Computed values

the gas-phase reaction SiHMe(OEt)2 → SiHMe(OH)(OEt) + C2H4 was studied in ωB97M(2)//PBE0-D3(BJ) (remark: not checked against measurements), where its one-step activation enthalpy at 298 K equals 263.6 kJ mol⁻¹.

the gas-phase abstraction Ir(acac)(CO)2 + NH2 → Ir(CH3C(O)CHC(CH2)O)(CO)2 + NH3 (acac: acetylacetonate) was studied in PW6B95-D3(BJ)//ωB97X-D3(BJ) (remark: the same calculation in ωB97M-V missed its lab check on activation energies), where its activation enthalpy ΔH‡ at 298 K for the doublet pathway from isolated reactants equals 17.5 kJ mol⁻¹.